Simulation summary

Formula	System	Method	Remark	¹¹⁵In isotropic hyperfine constant [MHz]	¹¹⁵In dipolar hyperfine coupling T (A∥ = A_iso + 2T) [MHz]
cubic indium oxide	defect pair of an indium vacancy and titanium substituting for indium, charge -1, spin 1/2, on the In site with 6 O at a mean 2.18 Å and the In site with 6 O at a mean 2.19 Å, about C1 symmetry, nucleus: In with 6 O at 2.10 to 2.27 Å, 2.27 Å from the atom with the most spin	DD-PBE0 on HSE06 geometries	this charge is never the stable one; the isotropic part lacks core polarization	-118	-1.30